DFT results

Mo2Se3Te (Pmm2), -0.75% isotropic strain within the (010) plane by MACE-MPA-0+D3(BJ) (machine-learned potential) -> energy relative to the unstrained cell 1.333 meV/atom, mean in-plane stress, positive in tension -1.345 GPa
Pd8PtFe2Mn (Pmm2) by DFT-r2SCAN -> computed band gap 0.00 eV
Zr2HfCN2 (C2), ordered, space group C2, 50% unlike pairs by PET-OMAD-S (machine-learned potential) -> volume 12.0 Å³/atom
InSc5N6 (C2/m), -0.5% isotropic strain within the (100) plane by DFT-PBEsol -> longest distance from Sc to its first shell of neighbours 2.256 Å, strain normal to the (100) plane 0.276 %
Sc2AlP3 (P-6m2) by DFT-PBE -> computed band gap 0.00 eV
HgPbSSe (Pmm2) by SCAN -> density of states within about 0.2 eV of the Fermi level 0.170 states/eV per atom, mean Fermi velocity 6.686 10⁵ m/s
Ge5Si7 (P3m1) by MACE-MPA-0 (machine-learned potential) -> lowest optical phonon at the zone centre (negative if imaginary) 50.60 cm⁻¹
Be3Zn3S4Se2 (Cm), -0.5% uniaxial strain along [001] by PET-OMAD-S (machine-learned potential) -> energy relative to the unstrained cell 0.155 meV/atom, uniaxial stress, positive in tension -0.571 GPa
InSc4B2N7 (Cm) by DFT-PBE -> lattice constant a 13.45 Å, lattice constant b 3.017 Å, lattice constant c 8.388 Å, density 4.150 g/cm³, mean distance to the nearest neighbour 1.869 Å, β of the conventional cell 103.1 °
CoO (R3m), -3% isotropic strain within the (0001) plane by WC (remark: doubtful: the cells may differ in a second way, such as a distortion that only some of them made, so their differences needn't come from the stated change) -> largest spin moment on one atom 1.959 μB; vs measured: unstrained CoO (NaCl type, Fm-3m): ordered moment 3.8 μB (for Co, extrapolated to 0 K)
IrRhAl2 (P4/mmm) by DFT-PBEsol -> bulk modulus 231 GPa
TiS (P63/mmc) by LAK -> density of states within about 0.2 eV of the Fermi level 0.617 states/eV per atom